Q: What does PBEsol give for Pb substituting for In (PbIn) (site 3 of 4) in As1 In4 P3 [R3m, No. 160] (1 of 16 replaced)?
A: The energy of substitution is 1.36 eV.

Task: estimate the MACE-MPA-0 (machine-learned potential) result for Au substituting for Ag in Ag [Fm-3m] (1 in 27).
Answer: energy of substitution -0.18 eV

Task: estimate the PBEsol result for Al substituting for Na (AlNa) in H1 Na1 [Fm-3m, No. 225] (1 of 16 replaced).
Answer: energy of substitution 2.20 eV

Task: estimate the PBEsol result for In substituting for Sn (InSn) in Ba1 F6 Sn1 [R-3, No. 148] (1 of 4 replaced).
Answer: energy of substitution 3.93 eV

Q: What does PBEsol give for Pb substituting for Sn (PbSn) in Au6 Ge1 Sn1 [Pmm2, No. 25] (1 of 4 replaced)?
A: The energy of substitution is 0.50 eV.

Task: estimate the MACE-MPA-0 (machine-learned potential) result for Si substituting for N (SiN) (site 1 of 2) in N4 O1 S1 Ti4 [Cm, No. 8] (1 of 12 replaced).
Answer: energy of substitution 0.84 eV

Q: What does SevenNet-0 (machine-learned potential) give for As substituting for Te (AsTe) (site 5 of 7) in Mo3 Se1 Te7 W1 [P3m1, No. 156] (1 of 28 replaced) (remark: doubtful: it includes the strain energy of another functional's geometry)?
A: The energy of substitution is 0.11 eV.

Task: estimate the r²SCAN+SOC result for Ga substituting for Si (GaSi) in C2 Si1 Zr1 [R3m, No. 160] (1 of 7 replaced) (remark: doubtful: it includes the strain energy of another functional's geometry).
Answer: energy of substitution 1.54 eV

Q: What does PBEsol give for In substituting for Si (site 1 of 5) in Ge7Si5 [P3m1] (1 in 15) (remark: doubtful)?
A: The energy of substitution is 0.81 eV.

Task: estimate the PBEsol result for Se substituting for S (SeS) (next to 1 Cd and 3 Mg) in Cd1 Mg1 S2 [P3m1, No. 156] (1 of 18 replaced).
Answer: energy of substitution 0.34 eV

Task: estimate the PBE result for Zn substituting for Ni (ZnNi) (10-fold site) in Ge2 Ni3 Pt1 Si2 [Amm2, No. 38] (1 of 12 replaced).
Answer: energy of substitution 1.76 eV

Task: estimate the LAK result for Ga substituting for Al (GaAl) in C15 CaAl2 (1 of 16 replaced) (remark: doubtful: it includes the strain energy of another functional's geometry).
Answer: energy of substitution -0.19 eV

Task: estimate the PBE result for Au substituting for Pd (AuPd) in Pd1 Pt1 Si1 [C2/m, No. 12] (1 of 8 replaced) (remark: doubtful: it includes the strain energy of another functional's geometry).
Answer: energy of substitution 1.13 eV

Q: What does PET-OMat-S+D3(BJ) (machine-learned potential) give for Zr substituting for Y (ZrY) in Lu1 O3 Y1 [P3m1, No. 156] (1 of 6 replaced)?
A: The energy of substitution is 1.31 eV.

Q: What does MACE-MPA-0 (machine-learned potential) give for N substituting for O (NO) (next to 3 Cd and 3 Mg) in Cd1 Mg2 O3 [P-3m1, No. 164] (1 of 12 replaced)?
A: The energy of substitution is 4.54 eV.

Q: What does PBEsol give for B substituting for C (next to 4 Si) in WSiC2 [P3m1] (1 in 16)?
A: The energy of substitution is 1.20 eV.

Task: estimate the LDA result for Sn substituting for In (site 1 of 5) in In5BN4P2 [P3m1] (1 in 15) (remark: doubtful: it includes the strain energy of another functional's geometry).
Answer: energy of substitution 0.67 eV

Task: estimate the PBEsol result for Bi substituting for Sn in SnSi3 [P-4m2] (1 in 8).
Answer: energy of substitution 1.04 eV

Q: What does PET-OMat-S (machine-learned potential) give for S substituting for N (SN) in Mg2 N4 Si1 Sn1 [I-4, No. 82] (1 of 20 replaced)?
A: The energy of substitution is 0.78 eV.

Q: What does LDA give for Zn substituting for In (ZnIn) in Al1 As1 In1 P1 [R3m, No. 160] (1 of 7 replaced)?
A: The energy of substitution is 0.21 eV.

Task: estimate the PBE result for Bi substituting for Se in rock-salt PbSe [Fm-3m] (1 in 16).
Answer: energy of substitution 2.07 eV

Task: estimate the PET-OMat-S (machine-learned potential) result for Li substituting for Mg in Mg4SiGe [P4/mmm] (1 in 16).
Answer: energy of substitution -0.05 eV

Q: What does r2SCAN give for Ge substituting for Al (GeAl) (site 2 of 4) in Al2 Ga1 P3 [P1, No. 1] (1 of 8 replaced) (remark: doubtful: it includes the strain energy of another functional's geometry)?
A: The energy of substitution is 2.18 eV.

Task: estimate the LDA result for Sb at a substitutional site (SbSi) in beta-tin Si [I41/amd, No. 141] (1 of 48 replaced).
Answer: energy of substitution 0.70 eV

Q: What does PBE give for Sb substituting for Ge (SbGe) in Ge1 O4 Si1 [I41md, No. 109] (1 of 6 replaced) (remark: doubtful: it includes the strain energy of another functional's geometry)?
A: The energy of substitution is 3.52 eV.

Task: estimate the revTPSS result for Ni substituting for Ru (NiRu) in orthorhombic RuB2 (1 of 8 replaced) (remark: doubtful: it includes the strain energy of another functional's geometry).
Answer: energy of substitution 1.49 eV

Q: What does r2SCAN give for Zr substituting for Ti (ZrTi) (site 1 of 2) in Hf1 N4 Ti3 [Cmmm, No. 65] (1 of 12 replaced)?
A: The energy of substitution is 0.20 eV.

Q: What does PET-OMat-S (machine-learned potential) give for Ge substituting for As (site 1 of 2) in Ga5PAs4 [Cm] (1 in 12)?
A: The energy of substitution is 0.97 eV.

Q: What does vdW-DF2 give for Ta substituting for Ti (TaTi) in S6 Sn2 Ti1 [P-3m1, No. 164] (1 of 4 replaced) (remark: doubtful: it includes the strain energy of another functional's geometry)?
A: The energy of substitution is 1.01 eV.

Task: estimate the PBE+D3(BJ) result for Sb substituting for Nb (SbNb) in Hf1 Nb1 S4 [P-3m1, No. 164] (1 of 4 replaced).
Answer: energy of substitution 2.45 eV

Task: estimate the LDA result for In substituting for Ge (InGe) in ilmenite-type MnGeO3 [R-3, No. 148] (1 of 8 replaced) (remark: doubtful: it includes the strain energy of another functional's geometry).
Answer: energy of substitution 0.77 eV

Task: estimate the PBE result for Ge substituting for Al (next to 1 Co) in CoAg3Al6 [P3m1] (1 in 18).
Answer: energy of substitution 0.81 eV